Simulation summary

Calculations on neutral interstitial H in hcp elemental cadmium (simulation box of 36 atoms) with r2SCAN yield a density of states within about 0.4 eV of the Fermi level of 0.251 states/eV per atom.
Calculations on a neutral Al vacancy in AlCu3Sc2 (space group P63/mmc) (simulation box of 36 atoms) with BEEF-vdW (remark: doubtful: the average over energy may be far from the value at the Fermi level itself, and can even change the other way) yield a density of states within about 0.4 eV of the Fermi level of 0.843 states/eV per atom.
Calculations on Sc substituting for Ag (site 2 of 2) in 4H-Ag (space group P63/mmc) (1 in 36) with r2SCAN+rVV10+SOC (remark: doubtful: the k-mesh, or the interpolation on it, may be too coarse) yield a density of states within about 0.4 eV of the Fermi level of 0.289 states/eV per atom.
Calculations on V substituting for Cu (next to 4 Al and 4 Cu) in β1-Cu3Al (space group Fm-3m) (1 in 24) with r2SCAN yield a density of states within about 0.4 eV of the Fermi level of 0.284 states/eV per atom, a spin polarisation near the Fermi level of -8.84 %, a net spin moment of the cell of 2.995 μB and a largest spin moment on one atom of 2.285 μB.
Calculations on a neutral Mg vacancy in In9Mg2Sr3 (space group C2/m) (simulation box of 28 atoms) with r2SCAN+SOC yield a density of states within about 0.4 eV of the Fermi level of 0.355 states/eV per atom.
Calculations on a neutral Si vacancy in Os2YSi2 (space group I4/mmm) (simulation box of 25 atoms) with r2SCAN+SOC yield a density of states within about 0.4 eV of the Fermi level of 0.565 states/eV per atom.
Calculations on a neutral Ga vacancy (site 3 of 6) in Ga6NAs4Sb (space group Cm) (simulation box of 36 atoms) with LDA yield a density of states within about 0.4 eV of the Fermi level of 0.137 states/eV per atom.
With r2SCAN+SOC, we obtain for TaRh2 (space group P63/mmc) a density of states within about 0.4 eV of the Fermi level of 0.720 states/eV per atom.
With BEEF-vdW, we obtain for Mg4Pt2PdAg (space group R-3m) a density of states within about 0.4 eV of the Fermi level of 0.331 states/eV per atom.
With LDA, we obtain for NiAs-type nickel monotelluride (space group P63/mmc) a density of states within about 0.4 eV of the Fermi level of 0.620 states/eV per atom.
Calculations on substitutional Sn on the Y site in yttrium hexaboride (space group Pm-3m) (1 out of 8) with LDA yield a density of states within about 0.4 eV of the Fermi level of 0.128 states/eV per atom.
Calculations on Ga2PdPtZr2 (space group Amm2) with PBEsol yield a density of states within about 0.4 eV of the Fermi level of 0.558 states/eV per atom.
Calculations on NiTe5 (space group P2/m) with HSE06 yield a density of states within about 0.4 eV of the Fermi level of 0.343 states/eV per atom.
Calculations on neutral interstitial H in NiPtIr2La6 (space group R3) (simulation box of 30 atoms) with PBEsol yield a density of states within about 0.4 eV of the Fermi level of 0.751 states/eV per atom.
With MS1, we obtain for substitutional Ta on the Sc site (15-fold site) in Ni12Sc2P7 (space group P-6) (1 out of 4) a density of states within about 0.4 eV of the Fermi level of 0.481 states/eV per atom.
Calculations on Ga10PdLa2 (space group I4/mmm) with vdW-DF3-opt1 yield a density of states within about 0.4 eV of the Fermi level of 0.303 states/eV per atom.
With r2SCAN, we obtain for PdNi7Zr4Sb4 (space group Cmc21) (two widely spaced dopants) a density of states within about 0.4 eV of the Fermi level of 0.576 states/eV per atom and an interaction energy of the pair (negative for attraction) of -0.046 eV.
Calculations on a neutral S vacancy (site 3 of 3) in VMoS3Te (space group P-6m2) (simulation box of 36 atoms) with r2SCAN+D3(BJ) yield a density of states within about 0.4 eV of the Fermi level of 0.320 states/eV per atom, a spin polarisation near the Fermi level of -9.73 %, a net spin moment of the cell of 7.671 μB and a largest spin moment on one atom of 1.517 μB.
Calculations on Ni2TiSc (space group P4/mmm) with r2SCAN yield a density of states within about 0.4 eV of the Fermi level of 0.858 states/eV per atom.
Calculations on substitutional Al on the Ge site in skutterudite Pt4BaGe12 (4.17% Al doping) with HSE12s yield a density of states within about 0.4 eV of the Fermi level of 0.406 states/eV per atom.
With r2SCAN, we obtain for As substituting for Ge in V6AlGe (space group Pm-3) (1 in 4) a density of states within about 0.4 eV of the Fermi level of 1.171 states/eV per atom, a spin polarisation near the Fermi level of -16.28 %, a net spin moment of the cell of 8.487 μB and a largest spin moment on one atom of 0.305 μB.
With OFR2, we obtain for Cr8N (space group P42/mnm) a density of states within about 0.4 eV of the Fermi level of 0.952 states/eV per atom.
With r2SCAN+SOC, we obtain for substitutional Sc on the Zr site in Zn2Ir4ZrHf (space group P4/mmm) (1 out of 4) (remark: doubtful) a density of states within about 0.4 eV of the Fermi level of 0.157 states/eV per atom.
Calculations on Mo4VGeSi2 (space group C2/c) with LDA yield a density of states within about 0.4 eV of the Fermi level of 0.588 states/eV per atom.
With PBEsol, we obtain for Ag substituting for Ru in CrRuIr6 (space group P4/mmm) (1 in 4) (remark: doubtful) a density of states within about 0.4 eV of the Fermi level of 0.897 states/eV per atom, a spin polarisation near the Fermi level of 2.80 %, a net spin moment of the cell of 1.097 μB and a largest spin moment on one atom of 1.195 μB.
With TM, we obtain for substitutional Al on the Si site (next to 10 Ni) in Ni7CoSi2Ge2 (space group Pm) (1 out of 4) a density of states within about 0.4 eV of the Fermi level of 0.493 states/eV per atom.
With r2SCAN+rVV10, we obtain for substitutional Zn on the Fe site in Ni4Pt2FeMn (space group C2/m) (1 out of 4) a density of states within about 0.4 eV of the Fermi level of 0.820 states/eV per atom, a spin polarisation near the Fermi level of -54.72 %, a net spin moment of the cell of 38.66 μB and a largest spin moment on one atom of 3.715 μB.
Calculations on a neutral Ge antisite on the Ga site in GaCa5Ge2 (space group I4/mcm) (simulation box of 32 atoms) with SCAN (remark: doubtful: the average over energy may be far from the value at the Fermi level itself, and can even change the other way) yield a density of states within about 0.4 eV of the Fermi level of 0.542 states/eV per atom.
Calculations on a neutral Pt-on-Co antisite in CoPt6Sn (space group P4/mmm) (32-atom cell) with r2SCAN+rVV10 yield a density of states within about 0.4 eV of the Fermi level of 0.808 states/eV per atom, a spin polarisation near the Fermi level of 0.90 % and a largest spin moment on one atom of 2.420 μB.
Calculations on NiPdGe (space group P4/nmm) with AM05 yield a density of states within about 0.4 eV of the Fermi level of 0.229 states/eV per atom.
With rVV10, we obtain for HfSbSe4 (space group C2/m) a density of states within about 0.4 eV of the Fermi level of 0.441 states/eV per atom.
Calculations on IrCr5 (space group P4/mmm) with r2SCAN+rVV10 (remark: doubtful) yield a density of states within about 0.4 eV of the Fermi level of 0.654 states/eV per atom, a spin polarisation near the Fermi level of 76.29 % and a largest spin moment on one atom of 2.623 μB.